Nb5Ni(010) (Cmmm, no. 65), 13.2 Å film; DFT-PBEsol; D(E) averaged from about 0.2 eV below to about 0.2 eV above E_F 1.184 states/eV per atom
Ta2Co3Si (P63/mmc), (10-10) surface, 4.2 Å film; DFT-PBEsol; vacuum work function 4.3 eV
CaSb (P63/mmc, no. 194), neutral calcium-on-antimony antisite, 32-atom cell; DFT-HSE06; calculated ε(lowest unoccupied) − ε(highest occupied) 0.000 eV
CrWCN(11-20) (P3m1, no. 156), 8.4 Å film; DFT-HSE06 (remark: doubtful: it includes the strain energy of another functional's geometry); specific surface energy 3.0 J/m2
ordered Hf0.5Ti0.5O2 (P-421m, no. 113), oxygen-site nitrogen (next to 2 Hf and 1 Ti), 1 in 16; B3LYP; calculated ε(lowest unoccupied) − ε(highest occupied) 2.469 eV; total spin magnetic moment of the cell 1 μ_B; largest atomic spin magnetic moment 0.541 μ_B
URhIn(10-10) (P-62m, no. 189), 12.3 Å film; DFT-HSE06; calculated energy band gap 0.0 eV
Ba5Bi2O2 (C2/m, no. 12); MACE-MPA-0 (machine-learned potential); formation energy from the elements -1.6 eV/atom
Pd4Ni5 (I4/mmm, no. 139); HISS; total magnetic moment per atom 0.6 μB/atom
ordered CsKTe0.5Se0.5 (Imma, no. 74); DFT-HSE06; formation energy from the elements -1.2 eV/atom
Ag7Al3 (P-1, no. 2); HSE12s; D(E) averaged from about 0.4 eV below to about 0.4 eV above E_F 0.231 states/eV per atom
Co5Pt6Cu(010) (Cmmm, no. 65), 5.7 Å film; DFT-PBEsol; specific surface energy 2.7 J/m2
enargite Cu3AsS4, arsenic-site cobalt, 1 in 4; DFT-HSE06; calculated largest spacing between adjacent energy levels near the Fermi level 0.700 eV; calculated ε(lowest unoccupied) − ε(highest occupied) 0.700 eV [measured: undoped Cu3AsS4 (enargite, Pmn21): band gap = 1.28 eV]
Ti6Ni7Al16 (Fm-3m, no. 225), aluminum-site germanium (12-fold site), 1 in 16; DFT-r2SCAN; ΔE_sub 0.2 eV
Sc8Hf2Zr(100) (P-1, no. 2), 15.8 Å film; DFT-HSE06; D(E) averaged from about 0.2 eV below to about 0.2 eV above E_F 1.040 states/eV per atom
SrPt2GaAl(100) (I-4m2, no. 119), 8.4 Å film; DFT-PBEsol; specific surface energy 1.2 J/m2
CoPtNi6 (P-6m2), neutral Ni vacancy (site 2 of 2), 24-atom cell; DFT-HSE06 (remark: doubtful: the cells may be in different spin or electronic states, so their differences needn't come from the stated change); D(E) averaged from about 0.4 eV below to about 0.4 eV above E_F 0.278 states/eV per atom; spin polarisation near the Fermi level -24.17 %; total spin magnetic moment of the cell 21.87 μ_B; largest atomic spin magnetic moment 2.245 μ_B
Ti2Co (I4/mmm); DFT-HSE06; total magnetic moment per atom 0.2 μB/atom
LaPt4Zn2Al (R-3m, no. 166), neutral vacancy on the platinum sublattice (4-fold site), 32-atom cell; HSEsol; D(E) averaged from about 0.4 eV below to about 0.4 eV above E_F 0.355 states/eV per atom
NbAuAl2 (P4/mmm, no. 123), neutral vacancy on the aluminum sublattice, 32-atom cell; HSE03; D(E) averaged from about 0.4 eV below to about 0.4 eV above E_F 0.339 states/eV per atom
ordered Sr0.5Ca2.5Mg2 (P4/mmm, no. 123); DFT-r2SCAN; a-axis lattice constant 3.987 Å; unit-cell edge length c 21.97 Å
Cr3Se4 (P-1, no. 2), chromium-site vanadium (site 1 of 2), 1 in 12; r2SCAN+rVV10; D(E) averaged from about 0.4 eV below to about 0.4 eV above E_F 0.266 states/eV per atom; spin polarisation near the Fermi level 13.22 %; total spin magnetic moment of the cell 0.971 μ_B; largest atomic spin magnetic moment 3.333 μ_B
ordered V3Sn0.25Ge0.75 (Pmmm, no. 47), germanium-site arsenic (site 2 of 2), 1 in 6; OFR2; D(E) averaged from about 0.4 eV below to about 0.4 eV above E_F 1.176 states/eV per atom
Fe6CoNi3 (P4mm, no. 99), nickel-site platinum (site 3 of 3), 8.33% Pt; r2SCAN+rVV10; D(E) averaged from about 0.4 eV below to about 0.4 eV above E_F 0.709 states/eV per atom; spin polarisation near the Fermi level -64.92 %; total spin magnetic moment of the cell 82.45 μ_B; largest atomic spin magnetic moment 2.985 μ_B
SrLa2Ag (P4mm, no. 99), strontium-site yttrium, 1 in 8; DFT-r2SCAN; ΔE_sub 0.1 eV
Ti6InBi (Amm2, no. 38), neutral titanium-on-indium antisite, 32-atom cell, from the pure elements; PET-OMAD-S (machine-learned potential); formation enthalpy 0.9 eV
MgZr3Ni8 (Cm, no. 8), neutral vacancy on the nickel sublattice (site 4 of 4), 36-atom cell, from the pure elements; BEEF-vdW (remark: doubtful: it includes the strain energy of another functional's geometry); formation enthalpy 2.0 eV
BaH2O7Br2 (C2/c, no. 15), neutral vacancy on the bromine sublattice, 24-atom cell; PBE0; calculated largest spacing between adjacent energy levels near the Fermi level 4.189 eV; calculated ε(lowest unoccupied) − ε(highest occupied) 4.189 eV; total spin magnetic moment of the cell 1 μ_B; largest atomic spin magnetic moment 0.344 μ_B
Ba2Zn3Ga4Sn (P-4m2, no. 115), neutral vacancy on the gallium sublattice (site 2 of 3), 30-atom cell; DFT-r2SCAN; average outward relaxation of the first-neighbor shell around the defect 0.053 Å; greatest distance moved by any host atom 0.263 Å
Sc3AsSe2 (C2/m, no. 12); HSE03; D(E) averaged from about 0.4 eV below to about 0.4 eV above E_F 0.417 states/eV per atom
zinc-blende CdSe (F-43m), (110) surface, 10.8 Å film; DFT (LDA) (remark: doubtful: it includes the strain energy of another functional's geometry); specific surface energy 0.4 J/m2
La6CoTe2 (P31m, no. 157); DFT-HSE06; D(E) averaged from about 0.4 eV below to about 0.4 eV above E_F 0.749 states/eV per atom
orthorhombic copper metagermanate (Pmma, no. 51), germanium-site sodium, 1 in 6; rVV10 (remark: not the ground state); total spin magnetic moment of the cell 5 μ_B; largest atomic spin magnetic moment 0.643 μ_B